Calculated properties

| crystal | system | theory | remark | short lattice constant of the pseudocubic cell [angstrom] | median of the three pseudocubic lattice parameters [angstrom] | longest pseudocubic axis [angstrom] |
|---|---|---|---|---|---|---|
| antipolar orthorhombic (Pbca) Hf0.5Zr0.5O2 with N on 1.56% of the anion sites and F on 1.56% of the anion sites | σ = 0, single SQS configuration, Hf16Zr16O62NF | r²SCAN+rVV10 | not checked against measurements | 5.018 | 5.075 | 5.240 |
| polar orthorhombic (Pca21) ZrO2 with Ce on 6.25% of the cation sites | clamped to the polar phase's (001) plane at +2% biaxial strain, in its own lowest orientation, one quasi-random Zr30Ce2O64 cell | DFT (r2SCAN) | not checked against measurements | 5.041 | 5.200 | 5.411 |
| Hf0.5Zr0.5O2 in the centrosymmetric orthorhombic Pbcn structure with lanthanum substituting for 3.12% of the cations and hydrogen for 1.56% of the anions | σ = 0, single SQS configuration, Zr16Hf15LaO63H | r²SCAN+rVV10 | not checked against measurements | 4.991 | 5.201 | 5.660 |
| polar Pca2₁ phase of Hf0.5Zr0.5O2 with 12.5 cat.% Ce | epitaxial constraint: polar phase (111), biaxial strain 0%, orientation of lowest energy for this phase, 1 SQS, Hf14Zr14Ce4O64 | r²SCAN+rVV10 | not checked against measurements | 5.099 | 5.129 | 5.283 |